Simulation summary

Formula; Case; Method; Remark; Result
N_O defect in a-In-Ga-Zn-O with a cation ratio of In:Ga:Zn = 2:1:1; O site, bond lengths before defect formation: 1.79 Å to Ga, 1.93 Å to Zn, 2.08 Å to In, εF at CBM, vs. ½N2 and ½O2; r2SCAN; "a learned potential made the glass; not checked against measurements, and a related check on crystals missed; one site in one model"; "formation energy (charge +1) 5.09 eV; formation energy (charge -1) 4.77 eV"
fluorine interstitial in a-InGaZnO4; fluoride site in the -1 state, F bound to 3 Zn (2.07, 2.10, 2.11 Å), EF at the CB edge, vs. ½F2; HSE06 (relaxed in HSE06); "a learned potential made the glass; not checked against measurements; one site in one model; includes a lasting rearrangement of the glass"; formation energy (charge -1) -3.16 eV
an O vacancy near the interface of SiO2 on 4H-SiC(1-100); 3.2 Å into the amorphous SiO2 from interface 2, at a site bonded to 2 Si, Fermi level at the VBM of 4H-SiC, against O2 molecules; HISS; "one site in one model; not checked against measurements"; "formation energy (charge +1) 6.80 eV; formation energy (charge 0) 6.74 eV"
CHCN on Ni(111); -; RPBE//rev-vdW-DF2; the same calculation in rev-vdW-DF2 missed its lab check; formation energy (against CH4(g), NH3(g) and H2(g)) 4.49 eV
Ta(CH3NCH2)(N(CH3)2) adsorbate on the Si-terminated (10-12) surface of TaSi2; -; RPBE//rev-vdW-DF2; the same calculation in rev-vdW-DF2 missed its lab check; formation energy (against Ta(s), CH4(g), NH3(g) and H2(g)) 3.96 eV
OH on Ir(111); -; r²SCAN+rVV10//rev-vdW-DF2; the same calculation in rev-vdW-DF2 missed its lab check; formation energy (against H2O(g) and H2(g)) 0.10 eV
MoO2(NH3) adsorbed on Mo/N-terminated β-Mo2N(001); -; RPBE//rev-vdW-DF2; the same calculation in rev-vdW-DF2 missed its lab check; formation energy (against Mo(s), NH3(g), H2O(g) and H2(g)) -2.09 eV
H_i point defect near the interface of a-HfO2 on a-InGaZn4O7; in a-HfO2 1.8 Å from interface 1, bound to 1 O at charge +1, to 1 Ga + 1 Zn at charge -1, Fermi energy at the a-InGaZn4O7 valence-band edge, against the isolated H2 molecule; HISS; "one site in one model; its depth differs with its charge; not checked against measurements"; formation energy (charge -1) 4.27 eV
Nb(CH2)(CH3)2Cl2 adsorbate on NbSi2(10-12), Si-terminated; -; optB88-vdW//rev-vdW-DF2; "the same calculation in rev-vdW-DF2 missed its lab check; a bond is so stretched that an adsorbate may be little more than its pieces; some starts fell apart, so it may be short-lived"; formation energy (against Nb(s), CH4(g), HCl(g) and H2(g)) -0.86 eV
Co(cyclo[CCHCHCHCH])(CO)2 on Co(0001); -; r²SCAN+rVV10//rev-vdW-DF2; "the same calculation in rev-vdW-DF2 missed its lab check; its magnetic state may differ from rev-vdW-DF2's; some starts fell apart, so it may be short-lived"; formation energy (against Co(s), CH4(g), H2O(g) and H2(g)) 9.15 eV
RuO adsorbed on an aluminum-terminated RuAl(100) slab precovered with 20.5 oxygen atoms per nm²; lateral cell area: 1.07 nm²; RPBE//rev-vdW-DF2; "the same calculation in rev-vdW-DF2 missed its lab check on clean surfaces; the surface itself rearranges; the layer rearranges into a higher form than its reference, and a lower one may exist; the layer has a lower arrangement that the search missed; may include a further rebuilding of the surface"; "formation energy (against Ru(s), H2O(g) and H2(g)) 1.96 eV; change in adsorption energy from the clean surface (positive if weaker) 1.11 eV"
CH3C(C)CH2 on Ru(0001); -; optB88-vdW//rev-vdW-DF2; the same calculation in rev-vdW-DF2 missed its lab check; formation energy (against CH4(g) and H2(g)) 2.66 eV